the gas-phase reaction TiH4 + H2S → TiH3(SH) + H2 / ωB97M(2)//ωB97M-V (remark: not checked against measurements; the reactants first form a complex; a lower saddle may have been missed; the barrier from the reactants' complex may be much higher) / activation enthalpy at 298 K (one step, from separated reactants) -35.1 kJ/mol